r2SCAN on r2SCAN+rVV10 geometries gives a surface Mo atom (bonded to H, O and 10 Mo; 1.2 Å below the adsorbate-free surface's top heavy atom) beside reacted BuSH (split into C4H9S (on Mo) and H (on Mo)) on half-monolayer (2×1) phase of O in triply coordinated sites on Mo(110) (coverage 0.89 × 10¹⁴ cm⁻²) (remark: other products may be lower) a Bader charge of Mo (ground state) of 0.47 e and a Bader charge of Mo (with the core hole, counting its charge) of 0.01 e.
r2SCAN on r2SCAN+rVV10 geometries predicts that a Mo atom (in MoO2; bonded to 2 O, and to 4 Pt of the surface) of the adsorbed product of the step MoO2Cl* → MoO2* + Cl* (earlier: MoO2Cl2 dissociates at its bond to Cl) on bare Pt(111) (coverage 0.94 per nm²) (remark: the program warned about the relaxation's electronic state; the product may have lower forms) has a Bader charge of Mo (ground state) of 2.11 e, a Bader charge of Mo (with the core hole, counting its charge) of 1.66 e and an adsorbate's gain of Bader electrons with the core hole (which overstates the charge transfer) of 1.19.
r2SCAN on r2SCAN+rVV10 geometries gives a Mo atom (in ClMoO2; bonded to 2 O and Cl, and to O of the surface) of reacted MoO2Cl2 (split into ClMoO2 (on O) and Cl (on Ga)) on a-InGaZnO4 functionalized with OH at 6.9 groups/nm² (coverage 0.86 × 10¹⁴ cm⁻²) (remark: one small patch, and a learned potential made the glass; the surface is metastable, as it has a lower form; other products may be lower) a Bader charge of Mo (ground state) of 2.56 e.
r2SCAN gives Cl_{S} in 2H-MoS2 (2H polytype, at the measured lattice, charge +1, atom: Mo with 5 S at 2.39 to 2.40 Å and 1 Cl at 2.47 Å, 2.5 Å from the defect) a Bader charge of Mo (ground state) of 1.24 e and a change in the Bader charge of Mo (from the perfect crystal) of 0.00 e.
r2SCAN predicts that an Mo atom inserted into amorphous Nb2O5 (q = +3, average of the lowest-energy sites of the cells) (remark: a learned potential made the glass) has a Bader charge of Mo of 2.15 e and a net spin moment of 2 μB.
r2SCAN on r2SCAN+rVV10 geometries predicts that a Mo atom (in ClMoO2; bonded to 2 O and Cl, and to N of the surface) of the adsorbed product of the step N-H* + MoO2Cl2 → N-MoO2Cl* + HCl on Si(100)-(2×1), with one NH2 and one H on each dimer, and every NH2 on the same side of the row (coverage 0.85 per nm²) (remark: the product may have lower forms) has a Bader charge of Mo (ground state) of 2.45 e.
r2SCAN on r2SCAN+rVV10 geometries predicts that a Mo atom (in ClMoO2; bonded to 2 O and Cl, and to 2 O of the surface) of the adsorbed product of the step O-H* + MoO2Cl2 → O-MoO2Cl* + HCl on ZnO(0001) (wurtzite, hydroxylated, 5.6 bridging OH/nm²) (coverage 0.92 × 10¹⁴ cm⁻²) (remark: the slab has an unscreened polarization field; the product may have lower forms; less sure, as electrons probably drifted into a level that the hole pulls down) has a Bader charge of Mo (with the core hole, counting its charge) of 2.33 e and an adsorbate's gain of Bader electrons with the core hole (which overstates the charge transfer) of 0.69.
r2SCAN on r2SCAN+rVV10 geometries gives a Mo atom (bonded to 4 N, and to O and Ru of the surface) of intact adsorbed Mo(NMe2)4 on Ru(0001), with a quarter layer of O in hcp hollows (2×2) (coverage 0.99 per nm²) (remark: partly dissociated, with a bond stretched by over 18%) a Bader charge of Mo (ground state) of 1.88 e, a Bader charge of Mo (with the core hole, counting its charge) of 1.44 e and an adsorbate's gain of Bader electrons with the core hole (which overstates the charge transfer) of 1.18.
r2SCAN on r2SCAN+rVV10 geometries predicts that a Mo atom (in ClMoO2; bonded to 2 O and Cl, and to Ge of the surface) of reacted MoO2Cl2 (split into ClMoO2 (on Ge and Si) and Cl (on Si)) on bare Si0.5Ge0.5(100), with buckled dimers (p(2×2)) (coverage 0.82 per nm²) (remark: one random arrangement of the alloy; other products may be lower; less sure, as electrons probably drifted into a level that the hole pulls down) has a Bader charge of Mo (with the core hole, counting its charge) of 1.42 e and an adsorbate's gain of Bader electrons with the core hole (which overstates the charge transfer) of 0.94.
r2SCAN predicts that an Mo atom inserted into amorphous Ru50Ta50 (starting positions at the largest voids, after relaxation, mean over sites) (remark: a learned potential made the glass) has a Bader charge of Mo (at the easiest hop's saddle) of 0.05 e, a Bader volume of Mo (at the easiest hop's saddle) of 16.3 Å³, a magnetic moment of Mo (at the easiest hop's saddle) of 0.0 μB and a distance from Mo to its nearest atom (at the easiest hop's saddle) of 2.47 Å.
r2SCAN predicts that Mo_{Ta} in Ta2C in No. 164 has a Bader charge of Mo of 0.47 e, a magnetic moment of Mo of 0.0 μB, a relaxation volume of -1.9 Å³ and a shortest Mo-C distance of 2.16 Å.
r2SCAN gives an Mo atom inserted into amorphous Si2N2O (q = +2, average of the lowest-energy sites of the cells) (remark: a learned potential made the glass; the guest binds to a flaw of the glass in some cells) a Bader charge of Mo of 1.33 e and a net spin moment of 3.3 μB.